formula & space group & system & functional & remark & result & expt. \\
\hline
Br$_{2}$Ca$_{6}$IN$_{3}$ & P$\bar{3}$m1 & - & MPB, on r²SCAN with the gap of HSE06 & - & shortest wavelength with anomalous dispersion in a waveguide 760 nm & - \\
BaRbSb & P6$_{3}$/mmc & - & r²SCAN+rVV10 & - & magnetization M 0.00 μ_B/atom & - \\
Mg$_{2}$N$_{2}$Zn & I4/mmm & - & r²SCANh & - & static ε$_{r}$ 11.9 & - \\
Ge3TeSe2 & P3m1 & - & r²SCAN+rVV10 & - & magnetization M 0.00 μ_B/atom & - \\
LiMgTaO3 & Cm & - & r²SCAN+rVV10 & - & ΔE$_{f}$ -2.51 eV atom⁻¹ & - \\
B$_{3}$FeNi$_{2}$V & Pnma & - & r2SCAN & - & density 7.02 g/cm^3; energy of cohesion 5.67 eV atom⁻¹; D(E$_{F}$) 0.522 per eV per atom & - \\
BiCs₄Dy₂PrS₇Se (010) surface & Cm & - & r2SCAN & - & E$_{surf}$ 0.41 J/m² & - \\
Ba(IO$_{3}$)$_{2}$·H$_{2}$O & C2/c & - & r²SCAN+rVV10 & - & ΔE$_{f}$ -1.17 eV atom⁻¹ & formation enthalpy -1337 kJ/mol for Ba(IO3)2(H2O) (monoclinic, 298 K) \\
Ca3Ge2Cl12 & C2/m & - & r²SCAN+rVV10 & - & magnetization M 0.00 μ_B/atom & - \\
Hf$_{3}$Na$_{2}$O$_{8}$ & C2/m & - & HSE06 & - & calculated band-gap energy 4.21 eV & - \\
LaCu2O4 & C2/c & - & Boltzmann equation in the hybrid HSE06 & without scattering by spins, k-mesh untested & maximum-to-minimum directional phonon thermal conductivity ratio at 300 K from HSE06 1.3; HSE06 lattice thermal conductivity along the least conductive direction at 300 K 10.04 W m⁻¹ K⁻¹; HSE06-BTE ⟨κ$_{l}$⟩ at 300 K 11.41 W m⁻¹ K⁻¹ & - \\
BSe$_{3}$W (0001) surface & P$\bar{3}$m1 & - & r²SCAN+rVV10 & - & IP 5.12 eV & - \\
copper chromium thiophosphate & P2$_{1}$/c & - & r²SCAN+DMFT at 600 K with no U on the anions & - & photon energy at which an insulator's DMFT absorption coefficient reaches 5 μm⁻¹ 1.8 eV; DMFT solar absorptance of an insulating film 200 nm thick 47 %; α$_{DMFT}$(λ = 633 nm) 7.3 per μm; DMFT reflectance at 633 nm 29 %; PM-state gap in the DMFT optical-response calculation 1.5 eV & - \\
AsBiZn & P4$_{1}$2$_{1}$2 & - & r2SCAN & - & shear elastic modulus 23 GPa; modulus of elasticity 58 GPa & - \\
Dy$_{6}$O$_{12}$Re & R$\bar{3}$ & - & r2SCAN & - & shear elastic modulus 52 GPa; modulus of elasticity 141 GPa & - \\
InIrNa$_{2}$S$_{4}$ & R$\bar{3}$m & - & r²SCANh & - & calculated minimum direct band gap 2.49 eV; density 5.24 g/cm^3; energy relative to the most stable decomposition products 20 meV per atom & - \\
carborundum & P6cc & - & r²SCAN, of the electrons alone, at long wavelengths & - & birefringence Δn 0.068; refractive index n 2.396 & SiC (moissanite, P63mc): refractive index 2.69 (single crystal); SiC (phase not stated): size of the birefringence 0.043 (visible) \\
H$_{3}$NiSr & Pm$\bar{3}$m & - & G0W0 from r²SCAN & - & hot-electron lifetime at 2 eV (G0W0) 15.3 fs; G0W0 electron inelastic mean free path at 2 eV 7.0 nm; G0W0 electron inelastic mean free path at 5 eV 1.2 nm; G0W0 quasiparticle lifetime of holes 2 eV below the Fermi level 5.6 fs; G0W0 hole inelastic mean free path at 2 eV 0.5 nm & - \\
Al$_{2}$As$_{4}$Ge$_{3}$ & P$\bar{3}$m1 & - & HSE06 & - & calculated band-gap energy 0.00 eV & - \\
Ni$_{3}$O$_{8}$Zn$_{2}$ & P4$_{3}$32 & - & r²SCAN+U & - & magnetization M 0.00 μ_B/atom & - \\
germanium monotelluride (0001) surface & R$\bar{3}$m & - & r²SCAN+rVV10 & - & IP 4.25 eV & - \\
O$_{11}$Ti$_{3}$V$_{2}$ & C2 & - & r²SCAN+U & - & mean atomic volume 11.6 Å^3/atom & - \\
Ca$_{2}$SbSe$_{7}$Y$_{6}$ & R$\bar{3}$m & - & r²SCAN, from the optical spectrum & - & plasma frequency of the Drude term 2.97 eV & - \\
MgPb$_{3}$S$_{4}$ & P4/mmm & - & r2SCAN & - & mean atomic volume 24.9 Å^3/atom & - \\
Al$_{2}$GaNiPd$_{2}$ & Pmc2$_{1}$ & - & a learned potential, on a structure that the potential relaxed and DFT didn't & - & volume of the MLFF-optimized structure without DFT optimization 13.38 Å^3/atom; energy of formation ΔE$_{f}$ from a machine-learned interatomic potential at the geometry optimized with that potential rather than DFT -0.740 eV atom⁻¹; MLIP energy above competing phases (MLIP-relaxed structure, no DFT relaxation) 62 meV per atom & - \\
O$_{7}$Si$_{2}$V$_{2}$ & P$\bar{3}$1m & - & r²SCAN+U & - & shear elastic modulus 65 GPa; modulus of elasticity 172 GPa & - \\
B$_{8}$BiFe$_{6}$O$_{24}$Y & P2 & - & r²SCAN+U & - & magnetization M 0.00 μ_B/atom & - \\
magnesium ditelluride & Pnnm & element: Te & r²SCAN+rVV10, harmonic & - & square root of the one-axis MSD of tellurium atoms at 298 K from vdW-corrected r²SCAN 0.118 angstrom & - \\
HfN$_{3}$Ti$_{2}$ & Immm & - & r2SCAN & - & mean atomic volume 10.3 Å^3/atom & - \\
Cu$_{5}$FeS$_{9}$Zn$_{3}$ (11$\bar{2}$0) surface & P31m & - & r2SCAN & - & E$_{surf}$ 0.60 J/m² & - \\
zincblende manganese monosulfide & - & - & r²SCAN+rVV10 & - & K$_{0}$ 62 GPa & MnS (alabandite, Fm-3m): bulk modulus 72 GPa (powder, isothermal, static compression) \\
AuCoO$_{2}$ & R$\bar{3}$m & - & r²SCAN+U & - & K$_{0}$ 213 GPa & - \\